DFT results

Formula; Case; Theory; Remark; Log10 of the backward rate constant in s⁻¹ (300 °C, per site at unit coverages)
the reaction CH3CH2I* → C2H5* + I* on Ir(111) precovered with 1.9 (Cp) per nm²; 1.61 nm² cell; harmonic transition-state theory on RPBE//rev-vdW-DF2; "the layer has a lower arrangement that the search missed; further bonds break past the saddle"; 1.6
Al(CH3)3* → Al(CH3)2* + CH3* over Al-terminated θ-phase CuAl2(001), hfac precoverage 2.2 nm⁻²; 1.83 nm² cell, hfac: hexafluoroacetylacetonate; harmonic transition-state theory on rev-vdW-DF2; "this method missed its lab check on clean surfaces' barriers; the layer rearranges into a lower form than its reference; the surface itself rearranges; the layer has a lower arrangement that the search missed; counts from the reactant's rearranged layer; the search may have missed a lower arrangement of the layer"; 3.4
reaction Al(EtCp)I2* → AlI2* + (EtCp)* on Al/Ir-terminated IrAl(110); -; harmonic transition-state theory on r2SCAN+rVV10//rev-vdW-DF2; "the same calculation in rev-vdW-DF2 missed its lab check on barriers; further bonds break past the saddle"; 7.6
CH3CH2I* dissociation to CH3CHI* + H* on F/Rh(111) with 9.9 F atoms/nm²; in-plane cell area 1.01 nm²; harmonic transition-state theory on optB88-vdW//rev-vdW-DF2; "the same calculation in rev-vdW-DF2 missed its lab check on clean surfaces' barriers; an adsorbed state may be short-lived"; 8.7
the reaction CH* → C* + H* on Co/Si-terminated CoSi(100) precovered with 15.4 Si per nm²; 1.17 nm² cell; harmonic transition-state theory on optB88-vdW//rev-vdW-DF2; "the same calculation in rev-vdW-DF2 missed its lab check on clean surfaces' barriers; the surface itself rearranges; the layer rearranges into a higher form than its reference, and a lower one may exist"; 0.1
HCHO* → HCO* + H* on Ru(0001) already carrying 2.0 × 10¹⁴ CH2CHCHCH2/cm²; in-plane cell area 1.02 nm²; harmonic transition-state theory on RPBE//rev-vdW-DF2; an adsorbed state may be short-lived; 7.4
AlH3Cl* dissociation to AlH2Cl* + H* at the (110) surface of molybdenum; -; harmonic transition-state theory on rev-vdW-DF2; "this method missed its lab check on barriers; the path may not begin at the reactant's pose; no saddle was found on the path"; 7.2
NiCl2* dissociation to NiCl* and Cl* on the Ni/Si-terminated NiSi(111) surface at a preadsorbed I coverage of 5.2 nm⁻²; in-plane cell area 1.16 nm²; harmonic transition-state theory on optB88-vdW//rev-vdW-DF2; "the same calculation in rev-vdW-DF2 missed its lab check on clean surfaces' barriers; the layer rearranges into a higher form than its reference, and a lower one may exist; the barrier may be too high, as the path starts above the reactants' lowest state; the saddle has no imaginary mode on a rigid slab; the saddle is mainly another motion than the bond's breaking"; 3.6
reaction Ni(CH3CH(CH2)CH3)Cl* → Ni(CH3C(CH2)CH3)Cl* + H* on Al-terminated NiAl(100); -; harmonic transition-state theory on rev-vdW-DF2; "this method missed its lab check on barriers; a bond is so stretched that an adsorbate may be little more than its pieces; the barrier may be too low, as DFT didn't follow the whole path"; 7.2
reaction SiH2I2* → SiH2I* + I* on Ni-terminated δ-Ni2Si(100) (b < a < c) with 22.9 Ni per nm² preadsorbed; in-plane cell area 1.05 nm²; harmonic transition-state theory on rev-vdW-DF2; "this method missed its lab check on clean surfaces' barriers; an adsorbed state may be short-lived; the saddle is mainly another motion than the bond's breaking; further bonds break past the saddle"; -9.5
SiH3SiH2* dissociation to SiH3* and SiH2* on the Si-terminated Mo3Si(110) surface at a precoverage of 5.9 O nm⁻²; in-plane cell area 1.35 nm²; harmonic transition-state theory on RPBE//rev-vdW-DF2; the layer rearranges into a higher form than its reference, and a lower one may exist; 6.7
W–C6H6 bond cleavage in adsorbed W(C6H6), giving W* + C6H6*, on W(110); -; harmonic transition-state theory on optB88-vdW//rev-vdW-DF2; the same calculation in rev-vdW-DF2 missed its lab check on barriers; 8.7
reaction ZrCp2Cl2* + AlCl3* → ZrCp2Cl* + AlCl4* on Al-terminated D023-ZrAl3(110); -; harmonic transition-state theory on optB88-vdW//rev-vdW-DF2; "the same calculation in rev-vdW-DF2 missed its lab check on barriers; only an estimate, as no saddle converged; further bonds break past the saddle"; 8.1
reaction Ru(cyclo[CCHCHCHCH])* → Ru* + cyclo[CCHCHCHCH]* on Ru/Si-terminated CsCl-type RuSi(110) precovered with 14.4 Si per nm²; in-plane cell area 0.97 nm²; harmonic transition-state theory on rev-vdW-DF2; "this method missed its lab check on clean surfaces' barriers; the surface itself rearranges; the layer rearranges into a higher form than its reference, and a lower one may exist; only an estimate, as no saddle converged"; -4.4
SiH3CH3* → SiH2CH3* + H* step on Si-terminated CoSi2(111) at a CO precoverage of 3.6 nm⁻²; in-plane cell area 1.12 nm²; harmonic transition-state theory on RPBE//rev-vdW-DF2; -; 6.7
reaction H2* → 2 H* on Si-terminated IrSi(011) (axes b < a < c) precovered with 15.3 Si per nm²; in-plane cell area 1.57 nm²; harmonic transition-state theory on rev-vdW-DF2; "this method missed its lab check on clean surfaces' barriers; the surface itself rearranges; the layer is metastable"; -4.9
Si2H6(ads) → SiH3SiH2(ads) + H(ads) on NbSi2(10-12) (Si termination, I precoverage 5.2 nm⁻²); in-plane cell area 1.53 nm²; harmonic transition-state theory on rev-vdW-DF2; "this method missed its lab check on clean surfaces' barriers; the layer rearranges into a higher form than its reference, and a lower one may exist; no saddle, as the path falls straight to the products"; 7.4
scission of surface-bound Al(CH3)2Cl2 into surface-bound Al(CH3)Cl2 and CH3 on the Al/Ru termination of RuAl(110); -; harmonic transition-state theory on optB88-vdW//rev-vdW-DF2; "the same calculation in rev-vdW-DF2 missed its lab check on barriers; further bonds break past the saddle"; 7.6